Calculated properties

Within r2SCAN+rVV10, a Se vacancy near the interface of amorphous HfO2 on monolayer WSe2 (1.6 Å into the monolayer WSe2 from interface 2, at a site bonded to 3 W) (remark: one site in one model; the same calculation in HSE06 missed its lab check) is found to have a (0/-1) charge transition level above the VBM of monolayer WSe2 of 1.03 eV.